Calculated properties

## elementary step cyclo-CH(SiI<sub>2</sub>)CHCHCHCH* → (Cp)* + SiI<sub>2</sub>* on the Si termination of PtSi(011) (cell axes b < a < c)
optB88-vdW//rev-vdW-DF2 results
remark: not checked against measurements
Δ<sub>r</sub>E for separately adsorbed species: 0.58 eV